First-principles data

r2SCAN gives interstitial H next to interstitial O in monoclinic HfO2 (space group P21/c) (charge +1, at a 3-fold site of O, C1 symmetry, local vibrational mode: the 3rd highest of 4, mainly a stretch of O-O) a proportion of the vibrational mode's kinetic energy localised on the oxygen of the defect of 0.49 and a fraction of the mode's kinetic energy on one O atom 1.49 Å from the defect O atom of 0.49. r2SCAN gives fluorine at the carbon position paired with boron at the silicon position in 4H-SiC (4H polytype, charge +2, Cs symmetry, local vibrational mode: the 2nd highest of 2, mostly of atoms other than the defect's B and F, in a phonon gap) a higher of the kinetic energy distribution (KED) fractions for the 2 carbon atoms 1.63 Å from the defect's boron of 0.14, a lesser of the fractional contributions to the mode kinetic energy from the 2 C neighbours 1.63 Å away from the B of the defect of 0.12, a normalized kinetic energy distribution (KED) weight of the C atom contributing most to the mode out of 4 nearby of 0.11, a mode kinetic energy fraction on the 2nd-largest contributor of 4 nearby C atoms of 0.10, a mode kinetic energy fraction on the 3rd-largest contributor of 4 nearby C atoms of 0.10 and a fraction of the mode's kinetic energy on a nearby C atom (4th largest contribution among 4 such atoms) of 0.08. r2SCAN gives Si on Ga's site next to a vacancy of O in InGaZnO4 (space group P2/m) (Ga and Zn ordered in rows, charge +1, C1 but nearly Cs symmetry, local vibrational mode: the 4th highest of 4, mostly of atoms other than the defect's Si) a fractional contribution to the mode's kinetic energy from the larger contributor of 2 oxygen atoms 1.65 Å from the defect's silicon of 0.37, a KE(O)/KE(mode) for O at 1.65 Å from defect Si (lower ratio of 2 such atoms) of 0.35, a normalized kinetic energy distribution (KED) weight in the mode for a neighboring O atom 1.63 Å away from the defect's Si of 0.12, a normalized kinetic energy distribution (KED) weight in the mode for a neighboring O atom 1.64 Å away from the defect's Si of 0.09 and a proportion of the vibrational mode's kinetic energy localised on the silicon of the defect of 0.06. r2SCAN predicts that a hydrogen interstitial defect paired with the nitrogen vacancy in GaN (charge 0, Cs symmetry, local vibrational mode: the 3rd highest of 3, a bend or wag of H across its bonds to Ga and Ga) has a proportion of the vibrational mode's kinetic energy localised on the hydrogen of the defect of 0.67, a normalized kinetic energy distribution (KED) weight of the N atom contributing most to the mode out of 4 nearby of 0.12, a mode kinetic energy fraction on the 2nd-largest contributor of 4 nearby N atoms of 0.11, a mode kinetic energy fraction on the 3rd-largest contributor of 4 nearby N atoms of 0.03, a fraction of the mode's kinetic energy on a nearby N atom (4th largest contribution among 4 such atoms) of 0.03 and a tilt of the defect H atom's oscillation direction away from the c-axis of 8 deg. r2SCAN gives a native oxygen interstitial in alpha-Al$_2$O$_3$ (charge -2, C2 symmetry, local vibrational mode: the highest of 2) a proportion of the vibrational mode's kinetic energy localised on the oxygen of the defect of 0.24, a fraction of the mode's kinetic energy on one O atom 2.19 Å from the defect O atom of 0.23, a fraction of the mode's kinetic energy on one O atom 2.15 Å from the defect O atom of 0.22, a kinetic energy distribution (KED) fraction for one oxygen atom in the vicinity of the defect of 0.20 and a tilt of the defect O atom's oscillation direction away from the c-axis of 33 deg. r2SCAN predicts that a carbon interstitial defect paired with indium at a substitutional site in Si (charge -1, Cs symmetry, local vibrational mode: the 3rd highest of 3, mostly of atoms other than the defect's C) has a higher of the kinetic energy distribution (KED) fractions for the 2 silicon atoms 1.78 Å from the defect's carbon of 0.34, a lesser of the fractional contributions to the mode kinetic energy from the 2 Si neighbours 1.78 Å away from the C of the defect of 0.33 and a fraction of the mode's kinetic energy on a Si atom 1.76 Å from the defect's C atom of 0.19. r2SCAN gives zirconium at the silicon position paired with carbon at the silicon position in alpha-quartz SiO$_2$ (space group P3$_2$21) (charge 0, C1 symmetry, local vibrational mode: the 4th highest of 5, in a phonon gap) (remark: the structure may be metastable in r2SCAN) a normalized kinetic energy distribution (KED) weight in the mode for a neighboring O atom 1.36 Å away from the defect's C of 0.04, a mode kinetic energy fraction on the 3rd-largest contributor of 3 nearby Si atoms of 0.03 and a tilt of the defect C atom's oscillation direction away from the c-axis of 75 deg.